Calculated properties

monoclinic Ta2Nb4C3 in Cm, neutral V(Nb) center (site 1 of 4), relative to the pure elements, supercell of 27 atoms by DFT (PBEsol) => energy of formation 5.03 eV
trigonal ZrSn4S7Se3 in P3m1, neutral Se(Sn) center (site 1 of 4), relative to the pure elements, supercell of 45 atoms by HSE06+D3(BJ) (remark: doubtful: it includes the strain energy of another functional's geometry) => energy of formation 2.90 eV
monoclinic Sr2Cu in C2/m, neutral O(i) center, Cu-rich limit, 36-atom supercell by HSE06 hybrid DFT (remark: doubtful: it includes the strain energy of another functional's geometry) => energy of formation -4.92 eV
rhombohedral Pb3SnSe2Te2 in R3m, neutral Sn(Se) center (next to 6 Pb), relative to the pure elements, supercell of 32 atoms by r2SCAN meta-GGA (remark: doubtful) => energy of formation 2.73 eV